HfC (space group Fm3̄m, no. 225), vacancy-mediated Nb diffusion, substitutional on the Hf site, paired with V_Hf by RPBE on r²SCAN geometries (remark: not checked against measurements; activation energies built on it missed their lab check) -> activation energy for migration in three dimensions 5.89 eV, highest saddle-point energy for solute jumps, relative to the most stable solute–vacancy pair 5.89 eV
theta-Al2O3 (space group C2/m), Ga migration by the interstitial mechanism, path: the lowest for long-range travel along one line, charge +3 by r2SCAN (remark: not checked against measurements) -> migration energy 0.68 eV
IrSi (space group Pnma, no. 62), vacancy-mediated Au diffusion, replacing iridium, paired with an iridium vacancy, b the shortest and c the longest axis by optB86b-vdW on r²SCAN geometries (remark: not checked against measurements; an upper bound; activation energies built on it missed their lab check) -> migration energy along [010] 2.86 eV, upper-bound migration barrier for diffusion in the (001) plane 3.06 eV, upper limit on the migration energy for diffusion in all three dimensions 3.06 eV, highest saddle-point energy for solute jumps, relative to the most stable solute–vacancy pair 2.64 eV
tetragonal rutile SnO₂, diffusion of interstitial Be, path: the lowest for long-range travel along one line, charge +2 by r2SCAN (remark: not checked against measurements) -> migration energy 0.77 eV, migration volume (positive if pressure raises the barrier) 0.5 Å^3, slope of migration energy vs. tensile biaxial strain in the (001) plane -45 meV/%, lowest (signed) strain coefficient of the migration energy among orientations, under uniaxial tension along [100] -21 meV/%, maximum strain derivative of the migration barrier over orientations, uniaxial stress along [100] (tensile strain positive) 3 meV/%
MoN (space group Pnma, no. 62), diffusion of interstitial Au, b < c < a by optB86b-vdW on r²SCAN geometries (remark: not checked against measurements; the perfect host can distort, which makes this less sure) -> migration energy along [010] 3.29 eV, upper-bound migration barrier for diffusion in the (100) plane 3.58 eV, upper limit on the migration energy for diffusion in all three dimensions 4.33 eV, formation energy of the highest transition state for Au migration, referenced to bulk Au 12.29 eV, relative energy of the true interstitial configuration, referenced to the most stable configuration with the atom on a host site 2.15 eV, interstitial migration energy E_m along a path that never takes a substitutional site 1.65 eV
NbC (space group Fm3̄m, no. 225), vacancy-mediated Ir diffusion, substitutional on the C site, paired with V_C by RPBE on r²SCAN geometries (remark: not checked against measurements; the ideal crystal is unstable in this method; activation energies built on it missed their lab check) -> activation energy for migration in three dimensions 2.47 eV, highest saddle-point energy for solute jumps, relative to the most stable solute–vacancy pair 1.59 eV
Ti₃SiC₂ (space group P6₃/mmc, no. 194), vacancy-mediated Ge diffusion, substitutional on the Si site, paired with V_Si by optB86b-vdW on r²SCAN geometries (remark: not checked against measurements; activation energies built on it missed their lab check) -> E_m in the (001) plane 0.74 eV, highest saddle-point energy for solute jumps, relative to the most stable solute–vacancy pair 0.74 eV
Ru₂Al₃ (space group I4/mmm, no. 139), vacancy-mediated Ca diffusion, substitutional on the Ru site, paired with V_Ru by r2SCAN (remark: not checked against measurements; activation energies built on it missed their lab check) -> E_m in the (001) plane 3.77 eV, upper limit on the migration energy for diffusion in all three dimensions 9.16 eV, highest saddle-point energy for solute jumps, relative to the most stable solute–vacancy pair 3.77 eV
HfB2 (space group P6/mmm), Mo migration by the vacancy mechanism, on Hf's site, paired with a vacancy of Hf by RPBE on r²SCAN geometries (remark: not checked against measurements; a lower path may be missing; activation energies built on it missed their lab check) -> E_m in the (001) plane 6.39 eV, highest saddle-point energy for solute jumps, relative to the most stable solute–vacancy pair 6.39 eV
rock-salt ZrN, vacancy-assisted diffusion of substitutional F on N sites, path: the lowest for long-range travel by r2SCAN (remark: not checked against measurements) -> migration energy 2.50 eV, migration volume (positive if pressure raises the barrier) 6.4 Å^3, strain derivative of the migration barrier for biaxial strain in the (001) plane (tensile positive), minimum over orientations -236 meV/%, highest slope of migration energy vs. tensile biaxial strain in the (001) plane among hop orientations -101 meV/%, lowest (signed) strain coefficient of the migration energy among orientations, under uniaxial tension along [100] -120 meV/%, maximum strain derivative of the migration barrier over orientations, uniaxial stress along [100] (tensile strain positive) -8 meV/%
Nb (space group Im3̄m, no. 229), vacancy-mediated Rh diffusion, substitutional on the Nb site, paired with V_Nb by optB86b-vdW on r²SCAN geometries (remark: not checked against measurements) -> activation energy for migration in three dimensions 1.55 eV, highest saddle-point energy for solute jumps, relative to the most stable solute–vacancy pair 1.55 eV, impurity–vacancy binding energy (positive if attractive) 0.22 eV
TiTaN₂ (space group I4₁/amd, no. 141), diffusion of interstitial Ag, alloy with an ordered atomic arrangement by r2SCAN (remark: not checked against measurements) -> migration energy along [100] 0.92 eV, activation energy for migration in three dimensions 0.98 eV, formation energy of the highest transition state for Ag migration, referenced to bulk Ag 11.92 eV, relative energy of the true interstitial configuration, referenced to the most stable configuration with the atom on a host site 0.13 eV, interstitial migration energy E_m along a path that never takes a substitutional site 0.78 eV
diffusion of the pair of substitutional Sb and a vacancy on Si sites in bulk fluorite CoSi2 by PBEsol (remark: not checked against measurements) -> E_m 1.63 eV
NbB2 (space group P6/mmm), Mg migration by the vacancy mechanism, on Nb's site, paired with a vacancy of Nb by optB86b-vdW on r²SCAN geometries (remark: not checked against measurements; activation energies built on it missed their lab check) -> E_m in the (001) plane 6.19 eV, upper limit on the migration energy for diffusion in all three dimensions 8.53 eV, highest saddle-point energy for solute jumps, relative to the most stable solute–vacancy pair 2.76 eV
diffusion of the pair of substitutional Ti and a vacancy on Si sites in bulk fluorite NiSi2 by PBEsol (remark: not checked against measurements) -> E_m 1.24 eV
Ta4N3 (space group I4/mmm), V migration by the interstitial mechanism, vacancy-ordered rock-salt structure by RPBE on r²SCAN geometries (remark: not checked against measurements) -> activation energy for migration in three dimensions 2.43 eV, formation energy of the highest transition state for V migration, referenced to bulk V 8.42 eV
WN (space group Pm3̄m, no. 221), diffusion of interstitial La by RPBE on r²SCAN geometries (remark: not checked against measurements; a lower resting form isn't counted; a structure wasn't relaxed in its final electronic state; a lower path may be missing) -> activation energy for migration in three dimensions 5.31 eV, formation energy of the highest transition state for La migration, referenced to bulk La 9.14 eV
Pd₂Si (space group P6̄2m, no. 189), vacancy-mediated Cu diffusion, substitutional on the Pd site, paired with V_Pd by RPBE on r²SCAN geometries (remark: not checked against measurements; activation energies built on it missed their lab check) -> migration energy along [001] 0.80 eV, upper limit on the migration energy for diffusion in all three dimensions 0.84 eV, highest saddle-point energy for solute jumps, relative to the most stable solute–vacancy pair 0.73 eV
NiSi (space group Pnma, no. 62), vacancy-mediated Cd diffusion, replacing silicon, paired with a silicon vacancy, b the shortest and c the longest axis by RPBE on r²SCAN geometries (remark: not checked against measurements; an upper bound; activation energies built on it missed their lab check) -> migration energy along [010] 1.38 eV, upper limit on the migration energy for diffusion in all three dimensions 1.62 eV, highest saddle-point energy for solute jumps, relative to the most stable solute–vacancy pair 0.28 eV
Nb4N3 (space group I4/mmm), Mn migration by the interstitial mechanism by optB86b-vdW on r²SCAN geometries (remark: not checked against measurements; a lower path may be missing) -> activation energy for migration in three dimensions 2.54 eV, formation energy of the highest transition state for Mn migration, referenced to bulk Mn 6.32 eV
MoP (space group P6̄m2, no. 187), vacancy-mediated Os diffusion, substitutional on the Mo site, paired with V_Mo by optB86b-vdW on r²SCAN geometries (remark: not checked against measurements; a structure wasn't relaxed in its final electronic state; activation energies built on it missed their lab check) -> E_m in the (001) plane 3.97 eV, upper limit on the migration energy for diffusion in all three dimensions 5.61 eV, highest saddle-point energy for solute jumps, relative to the most stable solute–vacancy pair 2.89 eV
the Si vacancy on Ni/Si-terminated δ-Ni2Si(011), ideal cut, lowest-energy termination by RPBE (remark: the same calculation in r2SCAN missed its lab check on pure metals' adatoms; a lower path may exist; a lower form of the defect may exist; may depend on the cell's size; this ideal face wouldn't be stable in equilibrium) -> migration energy along [100] 0.96 eV, migration energy barrier transverse to [100] 0.87 eV
RuTi (space group Pm3̄m, no. 221), vacancy-mediated Os diffusion, substitutional on the Ti site, paired with V_Ti by RPBE on r²SCAN geometries (remark: not checked against measurements; an upper bound; activation energies built on it missed their lab check) -> activation energy for migration in three dimensions 2.73 eV, highest saddle-point energy for solute jumps, relative to the most stable solute–vacancy pair 1.87 eV
diffusion of the interstitial B along the Σ9 (221)[1-10] symmetric tilt grain boundary in CsCl-type RuAl by RPBE (remark: not checked against measurements; some host atoms leave their sites in the lowest form) -> migration energy along [11̄0] 1.77 eV, migration energy along [114̄] 2.28 eV, minimum migration barrier over directions, relative to the bulk value 0.47 eV, migration barrier in the easiest direction minus the bulk's, plus the segregation energy -1.10 eV